1. Os2Al3 (space group I4/mmm), free-standing 3.09 nm thick (101) film, 51 atomic layers, both faces Al-terminated and cut 0.59 Å above the next Al layer: RPBE on rescaled r2SCAN geometries (remark: functionals differ widely on its moments) g(E_F), electronic density of states per atom at the Fermi level 0.353 states/(eV atom)
2. Ru (elemental ruthenium) (space group P6₃/mmc, hexagonal), Sb randomly substituted for Ru, 3.1 for every 100 atomic sites of the perfect crystal: r2SCAN on PBEsol geometries g(E_F), electronic density of states per atom at the Fermi level 0.76 states/(eV atom)
3. NbAs (niobium monoarsenide) (space group I4₁md, tetragonal), freestanding 0.68 nm thick membrane with (112) surface orientation, made, 6 atomic planes, different top and bottom terminations (top: Nb), ordered array of 3.2 Cl adatoms per nm² on the upper surface: PBEsol on rescaled r2SCAN geometries (remark: functionals differ widely on its moments) density of states at the Fermi energy per conductor atom 0.957 states/(eV atom)
4. TaSi₂ (tantalum disilicide) (space group P6₂22, hexagonal), suspended 0.47 nm diameter [0001]-oriented nanowire, modeled as a periodic Ta₃Si₅ cell of 8 atoms: r2SCAN (remark: another spin state competes) g(E_F), electronic density of states per atom at the Fermi level 0.627 states/(eV atom)
5. amorphous Ru36Al54C10, melt-quenched: PBEsol (remark: some light atoms bonded to each other; not fully relaxed; a learned potential made the glass) total DOS per atom at the Fermi energy 0.35 states/(eV atom)
6. VSi₂ (vanadium disilicide) (space group P6₂22, hexagonal), oxygen atoms inserted at random interstitial positions, 5.8 defects per 100 lattice sites, initialized ferromagnetically: PBEsol (remark: the interstitials may not be on their most stable site; not fully relaxed) g(E_F), electronic density of states per atom at the Fermi level 0.52 states/(eV atom)
7. CoSi₂ (cobalt disilicide) (space group Fm3̄m, cubic), S randomly substituted for Si, 4% of Si sites, equivalent to 2.9 per 100 total lattice sites: r2SCAN on PBEsol geometries g(E_F), electronic density of states per atom at the Fermi level 0.28 states/(eV atom)
8. Ni (space group Fm-3m), free-standing 1.73 nm thick (100) film, 10 atomic layers: RPBE on rescaled PBEsol geometries (remark: a lower magnetic state may have been missed) g(E_F), electronic density of states per atom at the Fermi level 1.71 states/(eV atom)
9. AuAl2 (space group Fm-3m), free-standing 1.17 nm diameter [100] nanowire, 36 atoms per repeat, as Al24Au12: PBEsol on rescaled r2SCAN geometries (remark: partly reconstructed from the ideal cut) g(E_F), electronic density of states per atom at the Fermi level 0.702 states/(eV atom)
10. Al-Ir compound Al₃Ir (space group P6₃/mmc, hexagonal), freestanding 0.77 nm thick membrane with (0001) surface orientation, made, 6-layer slab, Al-terminated on both sides, surface layer 1.32 Å above the next Al/Ir layer before relaxation: RPBE on rescaled r2SCAN geometries g(E_F), electronic density of states per atom at the Fermi level 0.344 states/(eV atom)
11. Cu (copper) (space group Fm3̄m, cubic), Nb randomly substituted for Cu, 2.9 for every 100 atomic sites of the perfect crystal: r2SCAN on PBEsol geometries g(E_F), electronic density of states per atom at the Fermi level 0.33 states/(eV atom)
12. Nb₃Al (triniobium aluminide) (space group Pm3̄n, cubic), randomly distributed Al vacancies, 25% of Al sites, equivalent to 6.2 per 100 total lattice sites: PBEsol (remark: the lattice partly rebuilt itself on relaxing; not fully relaxed) g(E_F), electronic density of states per atom at the Fermi level 1.1 states/(eV atom)
13. Co (cobalt metal) (space group P6₃/mmc, hexagonal), freestanding 0.79 nm thick membrane with (0001) surface orientation, made, 4 atomic planes, ordered array of 9.6 Cl adatoms per nm² on the upper surface: PBEsol (remark: a lower magnetic state may have been missed) density of states at the Fermi energy per conductor atom 0.898 states/(eV atom)
14. CoAl (space group Pm-3m), randomly placed Al vacancies, 11.8 per 100 lattice sites, or 24% of the Al sites, begun with parallel moments: r2SCAN on PBEsol geometries (remark: not fully relaxed; this functional tends to overestimate metals' moments) g(E_F), electronic density of states per atom at the Fermi level 0.48 states/(eV atom)
15. HfN (space group Fm-3m), randomly placed F atoms on N sites, 2.9 per 100 lattice sites, or 6% of the N sites: PBEsol g(E_F), electronic density of states per atom at the Fermi level 0.31 states/(eV atom)
16. TaN (space group Fm-3m), free-standing 1.02 nm diameter [110] nanowire, 24 atoms per repeat, as Ta12N12: PBEsol on rescaled r2SCAN geometries g(E_F), electronic density of states per atom at the Fermi level 0.221 states/(eV atom)